{"formula": "Hg2 Na1", "sg": "P6/mmm", "case": "elements: metals", "xc": "r²SCAN", "energy of the cheapest swap of two unlike atoms [eV]": 0.80}
{"formula": "La3 Ni2 Si2", "sg": "Immm", "xc": "r²SCAN", "volume [Å³ per atom]": 23.1}
{"formula": "sulvanite-type copper tantalum telluride", "xc": "HSE06", "computed least direct gap [eV]": 2.25, "computed band gap with spin-orbit coupling [eV]": 1.60}
{"formula": "Cu2 Gd1 O4", "sg": "C2/c", "case": "(21-1) surface", "xc": "r²SCAN", "ionization potential [eV]": 5.04}
{"formula": "Au1 Co1 O2", "sg": "P6₃/mmc", "case": "spin-restricted", "xc": "r²SCAN+rVV10", "volume [Å³ per atom]": 10.8}
{"formula": "B1 Fe2 O6 Rh1", "sg": "Pnma", "xc": "r²SCAN+U", "volume [Å³ per atom]": 9.7}
{"formula": "Al4 Co3", "sg": "R-3m", "xc": "r²SCAN", "bulk modulus [GPa]": 134}
{"formula": "Cl6 Hf1 Te8", "sg": "P-1", "xc": "HSE06", "computed least direct gap [eV]": 1.40}
{"formula": "Cu3 Ga1 Mg1 O6 Sn1", "sg": "C2", "xc": "r²SCAN", "formation energy [eV per atom]": -1.59}
{"formula": "Ir5 Si4", "sg": "P4/m", "case": "(132) surface", "xc": "r²SCAN", "surface energy [J/m²]": 1.16}
{"formula": "Ge3 K2 Pd3", "sg": "P4/nmm", "xc": "r²SCAN+rVV10", "shear modulus [GPa]": 18, "Young's modulus [GPa]": 48}
{"formula": "F48 Mg1 Na15 Rh8", "sg": "P312", "xc": "r²SCAN", "density [g/cm³]": 3.73, "energy above competing phases [meV/atom]": 20, "cohesive energy [eV/atom]": 3.85, "states at Fermi level [per eV per atom]": 0.21}
{"formula": "As1 S2 Sb1 Se1", "sg": "P2₁/c", "xc": "r²SCAN+D4", "shear modulus [GPa]": 13, "Young's modulus [GPa]": 31}
{"formula": "thallium(I) orthovanadate (Tl₃VO₄)", "sg": "P6₃", "xc": "r²SCAN", "volume [Å³ per atom]": 21.5}
{"formula": "BaBeTe2", "sg": "I-42d", "xc": "HSE06+D3", "net magnetic moment [μB per atom]": 0.00}
{"formula": "KDyTe2", "sg": "R-3m", "xc": "r²SCAN+rVV10", "formation energy [eV per atom]": -1.66}
{"formula": "Ga5 Zn1 Zr2", "sg": "I-4m2", "xc": "r²SCAN", "density [g/cm³]": 7.29, "energy above competing phases [meV/atom]": 18, "cohesive energy [eV/atom]": 3.89, "states at Fermi level [per eV per atom]": 0.21}
{"formula": "Cu2 In1 Tb1", "sg": "Fm-3m", "xc": "r²SCAN", "remark": "4f moments left out", "net magnetic moment [μB per atom]": 0.00}
{"formula": "V2Mo3Te10", "sg": "C2/m", "xc": "r²SCAN+D4", "density [g/cm³]": 7.15, "energy above competing phases [meV/atom]": 84, "states at Fermi level [per eV per atom]": 0.30}
{"formula": "Be13 C5 N2", "sg": "I-4m2", "xc": "r²SCAN", "formation energy [eV per atom]": -0.47}
{"formula": "Mo1 O15 Ta1 Tc1 W2", "sg": "P-1", "xc": "HSE06", "computed band gap [eV]": 2.62}
{"formula": "Ag1 Li3 Se8 Y4", "sg": "R-3m", "xc": "the study of doping limits (r²SCAN, against HSE06's band edges)", "p-type doping limit above the valence-band top [eV]": 0.74, "n-type doping limit below the conduction-band bottom [eV]": 1.19, "lower doping limit [eV]": 0.74}
{"formula": "Al6 Co2 Mg1 O12", "sg": "I4₁/amd", "xc": "r²SCAN+U", "shear modulus [GPa]": 102, "Young's modulus [GPa]": 264}
{"formula": "B6 Mg2 Ni1", "sg": "Pbam", "xc": "r²SCAN", "remark": "the magnetic order is undecided", "net magnetic moment [μB per atom]": 0.00}
{"formula": "Al7 Cu1 Ge1 P8 S8 Zn7", "sg": "Cm", "xc": "HSE06", "formation energy [eV per atom]": -0.79}
{"formula": "rutile-type iridium(IV) oxide", "xc": "r²SCAN", "net magnetic moment [μB per atom]": 0.00}
{"formula": "trivanadium heptaoxide (V₃O₇)", "sg": "P2₁/c", "xc": "r²SCAN+D4", "density [g/cm³]": 2.89, "energy above competing phases [meV/atom]": 43, "observed": "V3O7 (C2/c): density = 3.58 g/cm³"}
{"formula": "Zn4PS2Br", "sg": "I-42m", "xc": "derived from HSE06, and from the study of doping limits (r²SCAN, against HSE06's band edges)", "span between the two doping limits [eV]": 0.48}
{"formula": "Ba4 In1 Ir3 Ni2", "sg": "P2/m", "xc": "r²SCAN", "shear modulus [GPa]": 10, "Young's modulus [GPa]": 27}
{"formula": "PmAlO3", "sg": "R-3c", "case": "interstitial H", "xc": "r²SCAN", "remark": "4f moments left out", "binding energy of one added H atom [eV]": -3.59, "volume that one added H atom takes up [Å³]": 4.4, "change of the cell's net moment with one H atom added [μB]": 1}
{"formula": "NaZn2AlO4", "sg": "Pmn21", "xc": "r²SCAN", "formation energy [eV per atom]": -2.21}
{"formula": "Ag2 Hf1 S3", "sg": "P31m", "xc": "r²SCAN+rVV10", "formation energy [eV per atom]": -0.94}